Simulation summary

We ran HSE06+D3(BJ) on Pt$_2$Se$_3$Te (P3m1) (-2% [1$\bar{1}$00] uniaxial strain) and found that its calculated band gap is 0.00 eV.
We ran PET-OMAD-S (machine-learned potential) on GaSc2Au (Fm-3m) and found that its formation energy per atom is -0.73 eV/atom.